Computed values

* a-InGaZnO (In:Ga:Zn = 1:4:1), O atom (of a hydroxyl; neighbours Ga at 1.87 Å (which has 5 O), Ga at 1.98 Å (5 O); H at 0.964 Å; 0.96 Å from the defect) at interstitial H (charge +1; as a hydroxyl; nearest metals Ga at 2.5 Å, Ga at 2.5 Å, Ga at 2.8 Å, Ga at 2.8 Å and In at 3.0 Å), 1 eV broadening, energy scale calibrated to ZnO's measured peak: r2SCAN with half a core hole (remark: such values missed their lab check; a learned potential made the glass) X-ray absorption onset E$_{onset}$ at the O K edge (0.25 Mb criterion) 534.59 eV, center of mass of the O K-edge XAS spectrum between 528 and 548 eV 540.19 eV, X-ray absorption peak energy E$_p$ (O K edge, 1st of 2 peaks) 537.9 eV, E$_{peak}$ (O K-edge XAS, 2nd of 2 peaks) 542.0 eV